First-principles data

With AM05, we obtain for Ca3AgAu2PSb2 (Pm) (remark: doubtful: it includes the strain energy of another functional's geometry) an energy relative to the composition-weighted average of Ca3Ag3PSb2 and Ca3Au3PSb2 in their P-6 forms of 0.091 meV/atom.